Calculated properties

- BaSnS2 (space group P21/c): derived from the RPA on formation and cohesion (on r²SCAN's orbitals) formation energy per sulfur atom in the random phase approximation -3.06 eV
- monoclinic Cu2GeS3 (space group Cc): derived from the RPA on formation and cohesion (on r²SCAN's orbitals) formation energy per sulfur atom in the random phase approximation -0.83 eV
- Cu2SiS3 (space group Cmc21): derived from the RPA on formation and cohesion (on r²SCAN's orbitals) formation energy per sulfur atom in the random phase approximation -1.15 eV
- CuScS2 (space group P3m1): derived from the RPA on formation and cohesion (on r²SCAN's orbitals) formation energy per sulfur atom in the random phase approximation -2.95 eV